Simulation summary

## iron chromium bromide (Fe₂CrBr₆) [No. 58]
r2SCAN+U+rVV10 results
ρ: 4.68 g/cm^3
formation energy with respect to competing phases: 51 meV per atom

## beryllium chromium oxide (BeCr₂O₄) [No. 62]
r2SCAN+U results
magnetization M: 0.00 μB per atom

## Li-Pr-Pt-Sn compound LiPrPtSn [No. 216]
HSE06 results
remark: 4f levels left out
calculated lowest direct bandgap: 1.63 eV

## UOF₂ [No. 63]
r2SCAN+rVV10 results
cell volume per atom: 12.2 Å^3/atom

## Mn2F5 [P-1]
PBE results
calculated electronic band gap: 0.23 eV

## potassium silver lanthanum telluride (KAg₂LaTe₄) [No. 9]
r2SCAN+rVV10 results
formation energy per atom: -0.89 eV atom⁻¹

## sodium arsenide (NaAs) [No. 14]
DD-r2SCANH with spin-orbit coupling results
calculated electronic band gap: 1.45 eV

## silver tantalum oxide (AgTaO₃) [No. 63]
r2SCAN results
r2SCAN electronic dielectric constant: 5.49

## thorium osmium germanide (ThOs₂Ge₂) [No. 129]
r2SCAN results
formation energy per atom: -0.41 eV atom⁻¹

## Pa2Pt2In [P4/mbm]
r2SCAN results
G: 52 GPa
Young's modulus E: 140 GPa

## U-Mg-Pt compound UMgPt₂ [No. 225], NSP calculation
r2SCAN results
formation energy per atom: -0.65 eV atom⁻¹

## rubidium iron oxide (Rb₃FeO₅) [No. 140]
PBE0 results
Eg (PBE0): 3.55 eV

## CaSnGeF₆ [No. 31]
PBE results
calculated lowest direct bandgap: 4.66 eV

## Fe-Pd compound Fe₃Pd [No. 194]
r2SCAN results
ρ: 8.67 g/cm^3
cohesion energy: 4.46 eV atom⁻¹
density of states at the Fermi level: 0.81 per eV per atom

## rubidium scandium fluoride (RbScF₄) [No. 63]
r2SCAN+rVV10 results
bulk modulus K: 46 GPa

## K₅ScO₂F₄ [No. 164]
r2SCAN results
magnetization M: 0.00 μB per atom

## titanium manganese hydride (TiMnH₄) [No. 141]
PBEsol results
cell volume per atom: 6.2 Å^3/atom

## CuV2O6 [P-1]
r2SCAN results
ρ: 3.93 g/cm^3
formation energy with respect to competing phases: -10 meV per atom
cohesion energy: 5.49 eV atom⁻¹

## (SOBr2)(SO2Cl2) [P-1]
r2SCAN+D4 results
cell volume per atom: 24.3 Å^3/atom

## zinc iron scandium oxide (ZnFeScO₄) [No. 160]
r2SCAN+U+rVV10 results
formation energy per atom: -2.47 eV atom⁻¹

## RbTaS3 [Cmc21]
r2SCAN results
calculated electronic band gap: 1.40 eV

## Zn₂SnGeN₄ [No. 111]
HSE06 results
calculated electronic band gap: 1.82 eV

## U-Os compound UOs [No. 51]
r2SCAN results
bulk modulus K: 220 GPa

## manganese chromium niobium oxide (Mn₂CrNbO₆) [No. 146]
r2SCAN results
cell volume per atom: 11.1 Å^3/atom

## lithium tin silicide (Li₈SnSi) [No. 83]
PBEsol results
formation energy per atom: -0.29 eV atom⁻¹

## cesium cadmium scandium sulfide (CsCdScS₃) [No. 160]
HSE06 results
calculated lowest direct bandgap: 3.25 eV

## La-Ir-Au compound La₂IrAu [No. 26]
r2SCAN results
reaction energy ΔE_rxn for loss of La as the solid element: 1.06 eV per La atom

## thallium scandium indium selenide (Tl₂ScInSe₄) [No. 10]
HSE06 results
calculated electronic band gap: 0.00 eV

## lithium silicide (Li₂Si) [No. 166]
PBE results
cell volume per atom: 16.7 Å^3/atom

## La-Pd-Ga compound LaPdGa₂ [No. 63]
r2SCAN results
cell volume per atom: 20.3 Å^3/atom

## KLi2TaO4 [Ama2], gap: HSE06, wavelength: 589, thickness: 500
an independent-particle absorption spectrum (r2SCAN, shifted to HSE06's gap) results
calculated energy of the absorption threshold above the fundamental gap: 0.79 eV
variation of the optical absorption onset with polarisation: 0.13 eV
abs. coeff. (589 nm): 0.00 per μm
photovoltaic efficiency limit for an absorber thickness of 500 nm: 0.0 %
Abbe number Vd: 47.7

## RbNaSeO₃ [No. 186]
PBE results
formation energy per atom: -1.42 eV atom⁻¹